{"compound": "thermal W ALD on W(110) with W((CH3)3CN)2(N(CH3)2)2 as the precursor and then N2O as the co-reactant", "system": "doses: 10 Pa for 2 s then 100 Pa for 10 s, with 5 s purges", "method": "a mean-field microkinetic model on rev-vdW-DF2 (worse than guessing on published processes)", "remark": "this model missed its lab check; the model has no sink for the precursor's carbon, so any that stays limits growth; saturation is unsure, as dense layers rebuild the surface; no growth of W, with solid W17O47 favoured; that may be false, as this functional puts deposition too far uphill", "net number of W atoms deposited per unit area per cycle at 100 °C [atoms/nm²]": 0.00, "net number of W atoms deposited per unit area per cycle at 200 °C [atoms/nm²]": 0.00, "net number of W atoms deposited per unit area per cycle at 300 °C [atoms/nm²]": 0.00, "net number of W atoms deposited per unit area per cycle at 400 °C [atoms/nm²]": 0.00}